Q: What does r2SCAN+rVV10 give for monoclinic BaHfSe₃ in C2/c (remark: elastically unstable)?
A: The 11 component of the elastic stiffness tensor in Voigt notation is 65.9 GPa, the 12 component of the elastic stiffness tensor in Voigt notation is 26.8 GPa, the 13 component of the elastic stiffness tensor in Voigt notation is 16.8 GPa, the 22 component of the elastic stiffness tensor in Voigt notation is 73.6 GPa, the 23 component of the elastic stiffness tensor in Voigt notation is 19.8 GPa and the 33 component of the elastic stiffness tensor in Voigt notation is 119 GPa.

Task: estimate the r²SCAN result for tetragonal Hf₂WAu in P4/mmm.
Answer: 11 component of the elastic stiffness tensor in Voigt notation 246 GPa, 12 component of the elastic stiffness tensor in Voigt notation 146 GPa, 13 component of the elastic stiffness tensor in Voigt notation 129 GPa, 33 component of the elastic stiffness tensor in Voigt notation 202 GPa, 44 component of the elastic stiffness tensor in Voigt notation 67.3 GPa and 66 component of the elastic stiffness tensor in Voigt notation 55.4 GPa

Task: estimate the r²SCAN result for monoclinic Cu₃Ag in P2₁/m.
Answer: 44 component of the elastic stiffness tensor in Voigt notation 54.5 GPa, 55 component of the elastic stiffness tensor in Voigt notation 76.8 GPa, 66 component of the elastic stiffness tensor in Voigt notation 63.8 GPa, 15 component of the elastic stiffness tensor in Voigt notation 11.0 GPa, 25 component of the elastic stiffness tensor in Voigt notation 5.7 GPa and 35 component of the elastic stiffness tensor in Voigt notation -14.0 GPa

Task: estimate the r²SCAN result for tetragonal MgPd₆Sn in P4/mmm.
Answer: 11 component of the elastic stiffness tensor in Voigt notation 238 GPa, 12 component of the elastic stiffness tensor in Voigt notation 87.5 GPa, 13 component of the elastic stiffness tensor in Voigt notation 141 GPa, 33 component of the elastic stiffness tensor in Voigt notation 183 GPa, 44 component of the elastic stiffness tensor in Voigt notation 72.2 GPa and 66 component of the elastic stiffness tensor in Voigt notation 16.0 GPa

Q: What does r²SCAN give for monoclinic Y₄Pt₃Cu in Pm?
A: The 44 component of the elastic stiffness tensor in Voigt notation is 38.6 GPa, the 55 component of the elastic stiffness tensor in Voigt notation is 30.6 GPa, the 66 component of the elastic stiffness tensor in Voigt notation is 43.1 GPa, the 15 component of the elastic stiffness tensor in Voigt notation is -3.3 GPa, the 25 component of the elastic stiffness tensor in Voigt notation is 0.1 GPa and the 35 component of the elastic stiffness tensor in Voigt notation is 2.4 GPa.

Q: What does r2SCAN+rVV10 give for triclinic C₁₆H₂₈Cl₂N₄PdS₂ in P-1?
A: The 45 component of the elastic stiffness tensor in Voigt notation is -1.6 GPa, the 46 component of the elastic stiffness tensor in Voigt notation is -1.6 GPa and the 56 component of the elastic stiffness tensor in Voigt notation is 1.3 GPa.

Task: estimate the r2SCAN+rVV10 result for C6H16Cl2N2O3 in P21.
Answer: 44 component of the elastic stiffness tensor in Voigt notation 5.0 GPa, 55 component of the elastic stiffness tensor in Voigt notation 3.3 GPa, 66 component of the elastic stiffness tensor in Voigt notation 4.3 GPa, 15 component of the elastic stiffness tensor in Voigt notation 2.3 GPa, 25 component of the elastic stiffness tensor in Voigt notation 0.8 GPa and 35 component of the elastic stiffness tensor in Voigt notation -1.1 GPa

Task: estimate the r2SCAN+rVV10 result for monoclinic NiRhTe₄ in C2/m.
Answer: 44 component of the elastic stiffness tensor in Voigt notation 24.9 GPa, 55 component of the elastic stiffness tensor in Voigt notation 25.9 GPa, 66 component of the elastic stiffness tensor in Voigt notation 32.6 GPa, 15 component of the elastic stiffness tensor in Voigt notation -8.5 GPa, 25 component of the elastic stiffness tensor in Voigt notation -15.0 GPa and 35 component of the elastic stiffness tensor in Voigt notation -22.1 GPa

Q: What does r2SCAN+rVV10 give for hexagonal Mo₂Se₃S in P-6m2?
A: The 11 component of the elastic stiffness tensor in Voigt notation is 197 GPa, the 12 component of the elastic stiffness tensor in Voigt notation is 48.9 GPa, the 13 component of the elastic stiffness tensor in Voigt notation is 11.2 GPa, the 33 component of the elastic stiffness tensor in Voigt notation is 48.3 GPa and the 44 component of the elastic stiffness tensor in Voigt notation is 15.5 GPa.

Task: estimate the r2SCAN+U result for monoclinic MnP₂O₇ in P2₁/c.
Answer: 44 component of the elastic stiffness tensor in Voigt notation 101 GPa, 55 component of the elastic stiffness tensor in Voigt notation 54.0 GPa, 66 component of the elastic stiffness tensor in Voigt notation 74.0 GPa, 15 component of the elastic stiffness tensor in Voigt notation -7.1 GPa, 25 component of the elastic stiffness tensor in Voigt notation -33.2 GPa and 35 component of the elastic stiffness tensor in Voigt notation -7.6 GPa

Q: What does r2SCAN+U give for orthorhombic ZnNi₄O₅ in Immm?
A: The 44 component of the elastic stiffness tensor in Voigt notation is 92.0 GPa, the 55 component of the elastic stiffness tensor in Voigt notation is 110 GPa and the 66 component of the elastic stiffness tensor in Voigt notation is 92.3 GPa.

Task: estimate the r²SCAN result for orthorhombic Mg₃Rh₃In₂ in Pmmm.
Answer: 11 component of the elastic stiffness tensor in Voigt notation 193 GPa, 12 component of the elastic stiffness tensor in Voigt notation 59.8 GPa, 13 component of the elastic stiffness tensor in Voigt notation 105 GPa, 22 component of the elastic stiffness tensor in Voigt notation 187 GPa, 23 component of the elastic stiffness tensor in Voigt notation 90.3 GPa and 33 component of the elastic stiffness tensor in Voigt notation 121 GPa